Within r2SCAN, interstitial H in amorphous In-Sn-Zn-O with an In:Sn:Zn atomic ratio of 3:1:2 (remark: a learned potential made the glass; not checked against measurements; some of its traps are shallow in r2SCAN, and may ionise in a larger cell) is found to have a standard deviation among sites of the energy of the hydroxyl form with two neighbouring trapped electrons minus that of the hydride form in the -1 charge state of 0.32 eV.
Within HISS, a-In-W-O (In:W = 14:1) containing an H_i defect (remark: a learned potential made the glass; not checked against measurements; some of its traps are shallow in r2SCAN, and may ionise in a larger cell) is found to have a standard deviation among sites of the energy of the hydroxyl form with two neighbouring trapped electrons minus that of the hydride form in the -1 charge state of 0.44 eV.
a-In-Sb-O (In:Sb = 5:1) containing an H_i defect was studied in r2SCAN (remark: a learned potential made the glass; not checked against measurements; some of its traps are shallow in r2SCAN, and may ionise in a larger cell), where its standard deviation among sites of the energy of the hydroxyl form with two neighbouring trapped electrons minus that of the hydride form in the -1 charge state equals 0.26 eV.
interstitial H in amorphous In-Si-Zn oxide (In:Si:Zn = 3:1:2) was studied in r2SCAN (remark: a learned potential made the glass; not checked against measurements; some of its traps are shallow in r2SCAN, and may ionise in a larger cell), where its standard deviation among sites of the energy of the hydroxyl form with two neighbouring trapped electrons minus that of the hydride form in the -1 charge state equals 0.35 eV.